{"compound": "Sr6Sn2N", "space_group": "Fm-3m", "method": "r2SCAN meta-GGA", "EFG tensor eigenvalue Vzz for Sr [×10²¹ V/m²]": -4.28, "(Vxx − Vyy)/Vzz at the Sr site": 0.00, "absolute value of the nuclear quadrupole coupling constant of strontium [MHz]": 31.6, "highest NQR transition frequency for Sr [MHz]": 5.26, "EFG tensor eigenvalue Vzz for Sn [×10²¹ V/m²]": 0.00, "EFG tensor eigenvalue Vzz for N [×10²¹ V/m²]": 0.00}
{"compound": "Ni6Pt3Rh", "space_group": "P2_1/m, monoclinic", "method": "r2SCAN meta-GGA", "magnetic moment at the Rh site [Bohr magnetons]": 1.02}
{"compound": "Ir3Ru2", "space_group": "C2/c, monoclinic", "method": "r2SCAN meta-GGA", "CIELAB lightness L*": 85, "CIELAB red-green coordinate a*": -2, "CIE b*": -4, "colour coordinate C* (CIELAB)": 5}
{"compound": "C12H14MgN4O10", "space_group": "P-1, triclinic", "method": "r2SCAN+rVV10", "avg. Bader vol. (Mg) [Å³]": 4.5, "avg. Bader vol. (C) [Å³]": 7.2, "avg. Bader vol. (O) [Å³]": 16.2, "avg. Bader vol. (N) [Å³]": 12.7, "avg. Bader vol. (H) [Å³]": 3.9}